Simulation summary

## 4H-SiC, complex of a magnesium atom occupying a silicon lattice site and a scandium atom occupying a silicon lattice site, 4H polytype, charge +1, spin 2, on the hexagonal site of Si and the quasi-cubic site of Si, about Cs symmetry, nucleus: Mg with 4 C at 2.09 to 2.15 Å, part of the defect, 5.08 Å from the atom with the most spin
PBEsol on HSE06 geometries results
remark: the ground state is unsure; not a gapped ground state in this method; the isotropic part lacks core polarization
isotropic HFCC of magnesium-25: 2.09 MHz
²⁵Mg axial hyperfine parameter b (A∥ = a + 2b): 0.24 MHz

## rocksalt MgO, palladium atom occupying a magnesium lattice site, charge +1, spin 1/2, about D4h symmetry, nucleus: Mg with 6 O at 2.07 to 2.20 Å, 4.24 Å from the atom with the most spin, mean of 4 alike
PBEsol on HSE06 geometries results
remark: the isotropic part lacks core polarization
isotropic HFCC of magnesium-25: -0.70 MHz
²⁵Mg axial hyperfine parameter b (A∥ = a + 2b): -0.11 MHz

## corundum (Al2O3), complex of a calcium atom occupying an aluminum lattice site and a magnesium atom occupying an aluminum lattice site, charge -1, spin 1/2, about C1 symmetry, nucleus: Mg with 6 O at 1.91 to 2.21 Å, part of the defect, 1.99 Å from the atom with the most spin
r2SCAN on HSE06 geometries results
remark: the isotropic part lacks core polarization
isotropic HFCC of magnesium-25: 2.65 MHz
²⁵Mg axial hyperfine parameter b (A∥ = a + 2b): 0.14 MHz